{"formula": "wurtzite zinc oxide", "case": "Ru_i", "xc": "DD-RSH-CAM", "remark": "a lower state may be missing; this method missed its lab check on levels", "zero-phonon line for electron capture in charge state +3 [eV]": 2.01, "reorganization energy for electron capture by the q = +3 defect [eV]": 0.91, "average phonon energy ⟨ħω⟩ for electron trapping at a defect of charge +3 [meV]": 67, "lower limit of the Huang-Rhys parameter for electron capture at q = +3": 13.4, "classical barrier for nonradiative electron capture in the +3 charge state [eV]": 0.33, "vertical emission energy for radiative electron capture by the +3 state [eV]": 1.10}
{"formula": "alpha-quartz silica", "sg": "P3221", "case": "S_O", "xc": "r2SCAN with HSE06 band edges", "zero-phonon line for electron capture in charge state +1 [eV]": 6.12, "reorganization energy for electron capture by the q = +1 defect [eV]": 1.08, "average phonon energy ⟨ħω⟩ for electron trapping at a defect of charge +1 [meV]": 86, "lower limit of the Huang-Rhys parameter for electron capture at q = +1": 12.6, "classical barrier for nonradiative electron capture in the +1 charge state [eV]": 5.88, "emission FWHM at 300 K for electron capture in charge state +1 [eV]": 0.74}
{"formula": "3C-SiC", "sg": "F-43m", "case": "Mg on Si's site", "xc": "DD-RSH-CAM", "zero-phonon line for electron capture in charge state 0 [eV]": 1.36, "reorganization energy for electron capture by the q = 0 defect [eV]": 0.34, "average phonon energy ⟨ħω⟩ for electron trapping at a defect of charge 0 [meV]": 62, "lower limit of the Huang-Rhys parameter for electron capture at q = 0": 5.5, "classical barrier for nonradiative electron capture in the 0 charge state [eV]": 0.77, "vertical emission energy for radiative electron capture by the 0 state [eV]": 1.02}
{"formula": "HfO2 (hafnium oxide)", "sg": "Pca21", "case": "Ta_i", "xc": "HSE06", "remark": "a lower state may be missing; this method missed its lab check on levels", "zero-phonon line (ZPL) for hole capture at q = +3 [eV]": 3.14, "d_FC (hole capture, initial charge state +3) [eV]": 1.49, "mean phonon energy E_ph for capture of a hole by the +3 charge state [meV]": 53, "classical activation barrier to radiationless hole capture at a centre of charge +3 [eV]": 0.45, "E_em (radiative h⁺ capture, initial charge +3) [eV]": 1.65, "emission bandwidth at 300 K for hole capture by a center of charge +3 [eV]": 0.75}
{"formula": "rutile germanium dioxide", "case": "C_Ge", "xc": "r2SCAN with HSE06 band edges + a polaron self-interaction correction", "zero-phonon line for electron capture in charge state +1 [eV]": 2.59, "reorganization energy for electron capture by the q = +1 defect [eV]": 0.99, "average phonon energy ⟨ħω⟩ for electron trapping at a defect of charge +1 [meV]": 78, "lower limit of the Huang-Rhys parameter for electron capture at q = +1": 12.8, "classical barrier for nonradiative electron capture in the +1 charge state [eV]": 0.65, "emission FWHM at 300 K for electron capture in charge state +1 [eV]": 0.69}
{"formula": "2H-tungsten disulfide", "sg": "P63/mmc", "case": "Al_i", "xc": "r2SCAN+rVV10 with HSE06 band edges", "remark": "a lower state may be missing", "zero-phonon line for electron capture in charge state +2 [eV]": 1.17, "reorganization energy for electron capture by the q = +2 defect [eV]": 0.02, "emission FWHM at 300 K for electron capture in charge state +2 [eV]": 0.08}
{"formula": "sinoite (disilicon dinitride oxide)", "case": "Pt_i", "xc": "DD-RSH-CAM", "remark": "a lower state may be missing; this method missed its lab check on levels", "zero-phonon line for electron capture in charge state +1 [eV]": 4.26, "reorganization energy for electron capture by the q = +1 defect [eV]": 1.29, "average phonon energy ⟨ħω⟩ for electron trapping at a defect of charge +1 [meV]": 68, "classical barrier for nonradiative electron capture in the +1 charge state [eV]": 1.70, "vertical emission energy for radiative electron capture by the +1 state [eV]": 2.96, "emission FWHM at 300 K for electron capture in charge state +1 [eV]": 0.75}
{"formula": "tetragonal lead titanate", "case": "C_i", "xc": "DD-RSH-CAM", "remark": "a lower state may be missing; this method missed its lab check on levels", "zero-phonon line (ZPL) for hole capture at q = +3 [eV]": 2.46, "d_FC (hole capture, initial charge state +3) [eV]": 1.20, "mean phonon energy E_ph for capture of a hole by the +3 charge state [meV]": 88, "lower-bound Huang-Rhys factor for capture of a hole by the defect with charge +3": 13.5, "classical activation barrier to radiationless hole capture at a centre of charge +3 [eV]": 0.33, "E_em (radiative h⁺ capture, initial charge +3) [eV]": 1.26}
{"formula": "2H-WSe2", "sg": "P63/mmc", "case": "In on W's site", "xc": "DD-RSH-CAM", "remark": "this method missed its lab check on levels", "zero-phonon line for electron capture in charge state 0 [eV]": 0.89, "reorganization energy for electron capture by the q = 0 defect [eV]": 0.08, "vertical emission energy for radiative electron capture by the 0 state [eV]": 0.81, "emission FWHM at 300 K for electron capture in charge state 0 [eV]": 0.15}
{"formula": "Al7BN8", "sg": "Cm", "case": "Ti on B's site, an ordered alloy", "xc": "r2SCAN with HSE06 band edges", "remark": "this method missed its lab check on levels", "zero-phonon line (ZPL) for hole capture at q = 0 [eV]": 3.44, "d_FC (hole capture, initial charge state 0) [eV]": 0.85, "mean phonon energy E_ph for capture of a hole by the 0 charge state [meV]": 82, "lower-bound Huang-Rhys factor for capture of a hole by the defect with charge 0": 10.4, "classical activation barrier to radiationless hole capture at a centre of charge 0 [eV]": 1.97, "emission bandwidth at 300 K for hole capture by a center of charge 0 [eV]": 0.65}
{"formula": "diamond (carbon)", "case": "Co_C", "xc": "r2SCAN with HSE06 band edges", "remark": "this method missed its lab check on levels", "zero-phonon line for electron capture in charge state +1 [eV]": 3.11, "reorganization energy for electron capture by the q = +1 defect [eV]": 0.28, "average phonon energy ⟨ħω⟩ for electron trapping at a defect of charge +1 [meV]": 93, "lower limit of the Huang-Rhys parameter for electron capture at q = +1": 3.0, "classical barrier for nonradiative electron capture in the +1 charge state [eV]": 7.33, "emission FWHM at 300 K for electron capture in charge state +1 [eV]": 0.39}
{"formula": "beta-silicon nitride", "case": "Ag_i", "xc": "r2SCAN with HSE06 band edges", "remark": "a lower state may be missing; a charge may not be stable", "zero-phonon line (ZPL) for hole capture at q = 0 [eV]": 4.46, "d_FC (hole capture, initial charge state 0) [eV]": 0.87, "mean phonon energy E_ph for capture of a hole by the 0 charge state [meV]": 78, "lower-bound Huang-Rhys factor for capture of a hole by the defect with charge 0": 11.3, "classical activation barrier to radiationless hole capture at a centre of charge 0 [eV]": 3.68, "emission bandwidth at 300 K for hole capture by a center of charge 0 [eV]": 0.64}
{"formula": "ferroelectric orthorhombic zirconia", "case": "Ti_i", "xc": "r2SCAN with HSE06 band edges", "remark": "a lower state may be missing", "zero-phonon line (ZPL) for hole capture at q = +3 [eV]": 2.78, "d_FC (hole capture, initial charge state +3) [eV]": 1.23, "mean phonon energy E_ph for capture of a hole by the +3 charge state [meV]": 67, "classical activation barrier to radiationless hole capture at a centre of charge +3 [eV]": 0.49, "emission bandwidth at 300 K for hole capture by a center of charge +3 [eV]": 0.73}
{"formula": "2H-MoS2", "sg": "P63/mmc", "case": "Rh on Mo's site", "xc": "HSE06", "zero-phonon line for electron capture in charge state 0 [eV]": 0.77, "reorganization energy for electron capture by the q = 0 defect [eV]": 0.14, "average phonon energy ⟨ħω⟩ for electron trapping at a defect of charge 0 [meV]": 23, "lower limit of the Huang-Rhys parameter for electron capture at q = 0": 5.8, "classical barrier for nonradiative electron capture in the 0 charge state [eV]": 0.75, "vertical emission energy for radiative electron capture by the 0 state [eV]": 0.64}
{"formula": "zinc-blende Ge0.5Si0.5", "sg": "F-43m", "case": "Ir_Ge", "xc": "r2SCAN with HSE06 band edges", "zero-phonon line for electron capture in charge state +1 [eV]": 0.74}
{"formula": "ceria (CeO2)", "sg": "Fm-3m", "case": "W_Ce", "xc": "HSE06", "zero-phonon line (ZPL) for hole capture at q = +1 [eV]": 3.05, "d_FC (hole capture, initial charge state +1) [eV]": 0.88, "mean phonon energy E_ph for capture of a hole by the +1 charge state [meV]": 63, "lower-bound Huang-Rhys factor for capture of a hole by the defect with charge +1": 14.1, "classical activation barrier to radiationless hole capture at a centre of charge +1 [eV]": 1.33, "E_em (radiative h⁺ capture, initial charge +1) [eV]": 2.17}
{"formula": "GaAl7N8", "sg": "Cm", "case": "Ni on Ga's site, an ordered alloy", "xc": "r2SCAN with HSE06 band edges", "remark": "this method missed its lab check on levels", "zero-phonon line for electron capture in charge state 0 [eV]": 2.62, "reorganization energy for electron capture by the q = 0 defect [eV]": 0.57, "average phonon energy ⟨ħω⟩ for electron trapping at a defect of charge 0 [meV]": 87, "lower limit of the Huang-Rhys parameter for electron capture at q = 0": 6.6, "classical barrier for nonradiative electron capture in the 0 charge state [eV]": 1.83, "emission FWHM at 300 K for electron capture in charge state 0 [eV]": 0.55}
{"formula": "A-lanthanum oxide", "case": "Ge_La", "xc": "r2SCAN with HSE06 band edges", "remark": "this method missed its lab check on levels", "zero-phonon line (ZPL) for hole capture at q = -1 [eV]": 2.78, "d_FC (hole capture, initial charge state -1) [eV]": 1.14, "mean phonon energy E_ph for capture of a hole by the -1 charge state [meV]": 49, "classical activation barrier to radiationless hole capture at a centre of charge -1 [eV]": 0.60, "emission bandwidth at 300 K for hole capture by a center of charge -1 [eV]": 0.65}
{"formula": "ferroelectric lithium niobate", "case": "Ru_i", "xc": "r2SCAN with HSE06 band edges", "remark": "a lower state may be missing; an unsure finite-size correction; a charge may not be stable; the guest may have taken a host atom's site", "zero-phonon line (ZPL) for hole capture at q = +3 [eV]": 2.74, "d_FC (hole capture, initial charge state +3) [eV]": 1.00, "mean phonon energy E_ph for capture of a hole by the +3 charge state [meV]": 61, "lower-bound Huang-Rhys factor for capture of a hole by the defect with charge +3": 16.3, "classical activation barrier to radiationless hole capture at a centre of charge +3 [eV]": 0.76, "emission bandwidth at 300 K for hole capture by a center of charge +3 [eV]": 0.64}
{"formula": "zinc-blende ZnSe", "case": "Cr_i", "xc": "DD-RSH-CAM", "remark": "a lower state may be missing; this method missed its lab check on levels", "zero-phonon line for electron capture in charge state +2 [eV]": 1.72, "reorganization energy for electron capture by the q = +2 defect [eV]": 0.41, "vertical emission energy for radiative electron capture by the +2 state [eV]": 1.31, "emission FWHM at 300 K for electron capture in charge state +2 [eV]": 0.35}
{"formula": "InAl7N8", "sg": "Cm", "case": "B on Al's site, an ordered alloy, on the 4b site with 4 N neighbours at a mean 1.89 Å", "xc": "r2SCAN with HSE06 band edges", "zero-phonon line for electron capture in charge state +1 [eV]": 3.55, "reorganization energy for electron capture by the q = +1 defect [eV]": 0.90, "average phonon energy ⟨ħω⟩ for electron trapping at a defect of charge +1 [meV]": 72, "lower limit of the Huang-Rhys parameter for electron capture at q = +1": 12.5, "classical barrier for nonradiative electron capture in the +1 charge state [eV]": 1.95, "emission FWHM at 300 K for electron capture in charge state +1 [eV]": 0.64}
{"formula": "wurtzite aluminum nitride", "sg": "P63mc", "case": "Zn_Al", "xc": "r2SCAN with HSE06 band edges + a polaron self-interaction correction", "remark": "this method missed its lab check on levels", "zero-phonon line for electron capture in charge state 0 [eV]": 4.30, "reorganization energy for electron capture by the q = 0 defect [eV]": 0.53, "average phonon energy ⟨ħω⟩ for electron trapping at a defect of charge 0 [meV]": 79, "lower limit of the Huang-Rhys parameter for electron capture at q = 0": 6.7, "classical barrier for nonradiative electron capture in the 0 charge state [eV]": 6.74, "emission FWHM at 300 K for electron capture in charge state 0 [eV]": 0.50}
{"formula": "anatase titanium dioxide", "sg": "I41/amd", "case": "Pd_i", "xc": "r2SCAN with HSE06 band edges", "remark": "a lower state may be missing; an unsure finite-size correction", "zero-phonon line for electron capture in charge state +4 [eV]": 1.93, "reorganization energy for electron capture by the q = +4 defect [eV]": 1.12, "average phonon energy ⟨ħω⟩ for electron trapping at a defect of charge +4 [meV]": 57, "classical barrier for nonradiative electron capture in the +4 charge state [eV]": 0.15, "emission FWHM at 300 K for electron capture in charge state +4 [eV]": 0.66}
{"formula": "bixbyite indium oxide", "sg": "Ia-3", "case": "Ag_i", "xc": "r2SCAN with HSE06 band edges", "remark": "a lower state may be missing", "zero-phonon line for electron capture in charge state +2 [eV]": 1.72, "reorganization energy for electron capture by the q = +2 defect [eV]": 0.66, "average phonon energy ⟨ħω⟩ for electron trapping at a defect of charge +2 [meV]": 55, "lower limit of the Huang-Rhys parameter for electron capture at q = +2": 12.0, "classical barrier for nonradiative electron capture in the +2 charge state [eV]": 0.43, "emission FWHM at 300 K for electron capture in charge state +2 [eV]": 0.50}